{"formula": "Ga8Pt3Ba3", "sg": "No. 71", "xc": "DFT-r2SCAN", "optical dielectric constant (real part, 633 nm)": 1.5, "imaginary permittivity ε″ at 633 nm": 26}
{"formula": "IrSr2O5", "sg": "No. 62", "xc": "DFT-r2SCAN", "C11 [GPa]": 144, "C12 [GPa]": 62.1, "C13 [GPa]": 55.5, "C22 [GPa]": 199, "C23 [GPa]": 70.9, "C33 [GPa]": 192}
{"formula": "Ga9Zr2Mg", "sg": "No. 123", "xc": "DFT-r2SCAN", "zirconium 4d density of states at the Fermi energy per eV per zirconium atom": 0.67, "gallium 4s density of states at the Fermi energy per eV per gallium atom": 0.12, "gallium 4p density of states at the Fermi energy per eV per gallium atom": 0.25}
{"formula": "Co4Nb3B7", "sg": "No. 63", "xc": "DFT-r2SCAN", "DOS at the Fermi level [per eV per atom]": 0.37}
{"formula": "Mg3ZnBi", "sg": "P21/m", "xc": "DFT-r2SCAN", "heat of formation [eV per atom]": -0.12}
{"formula": "Cu3TmBa2O6", "sg": "No. 123", "xc": "r²SCAN shifted to the HSE06 gap", "static refractive index n(0)": 2.18, "high-frequency dielectric constant": 4.75, "n(589 nm)": 2.30, "double refraction at long wavelengths": 0.331, "Δn(589 nm)": 0.438, "energy at which direct absorption first reaches 1 per micrometre [eV]": 3.12}
{"formula": "Rb3CuF5", "sg": "P4/mbm", "xc": "DFT-r2SCAN", "heat of formation [eV per atom]": -2.58}
{"formula": "Y2Mn4Zn3C3", "sg": "C2/c", "xc": "DFT-r2SCAN", "avg. Bader vol. (Y) [Å³]": 14.2, "avg. Bader vol. (Mn) [Å³]": 11.4, "avg. Bader vol. (Zn) [Å³]": 18.3, "avg. Bader vol. (C) [Å³]": 11.9}
{"formula": "BiIn8", "sg": "No. 139", "xc": "DFT-r2SCAN", "Bi 6p electron count per atom (filled states)": 3.0, "occupied Bi 6p band centre relative to EF [eV]": -2.85}
{"formula": "Zn2AgMg2", "sg": "No. 15", "xc": "DFT-r2SCAN", "avg. Bader vol. (Mg) [Å³]": 6.7, "avg. Bader vol. (Ag) [Å³]": 28.3, "avg. Bader vol. (Zn) [Å³]": 22.8}
{"formula": "Fe2Mg3Sc2", "sg": "No. 65", "xc": "DFT-r2SCAN", "plasma energy ħω_p [eV]": 3.56, "rms electron group velocity at EF [×10⁵ m/s]": 4.89, "resistivity–mean free path product (ρλ) [×10⁻¹⁶ Ω m²]": 21.4, "lowest Drude plasma frequency [eV]": 1.17, "maximum plasma energy ħω_p [eV]": 4.48, "product of resistivity and electron mean free path along the most favourable axis [×10⁻¹⁶ Ω m²]": 14.0}
{"formula": "CrAsO4", "sg": "Cmcm", "xc": "DFT-HSE06", "theoretical E_gap [eV]": 3.96}
{"formula": "ZnNi3Ta2", "sg": "No. 194", "xc": "DFT-r2SCAN", "optical dielectric constant (real part, 633 nm)": -2.8, "imaginary permittivity ε″ at 633 nm": 27}
{"formula": "Co4Y3Ge13", "sg": "No. 223", "xc": "DFT-r2SCAN", "volumetric mass density [g cm⁻³]": 7.23}
{"formula": "Sc4N2Se3", "sg": "C2/m", "xc": "DFT-r2SCAN", "conduction-band effective mass along b [mₑ]": 0.49, "effective mass of electrons at an angle of 15° to the crystallographic a axis [mₑ]": 1.5, "electron mass 15° off the ab-plane normal [mₑ]": 5.5}
{"formula": "Nb6VGa", "sg": "Pm-3", "xc": "DFT-r2SCAN", "magnetic polarization J [T]": 0.097, "spin polarization at EF [%]": -27}